{"compound": "GaN", "system": "(Va_N–In_Ga) defect complex, charge +2, spin 1/2, about Cs symmetry, nucleus: Ga with 4 N at 1.94 to 1.95 Å, 3.29 Å from the atom with the most spin, mean of 2 alike", "method": "r2SCAN on HSE06 geometries", "remark": "the sign means little, as η is near 1", "⁶⁹Ga quadrupole coupling constant [MHz]": 5.14}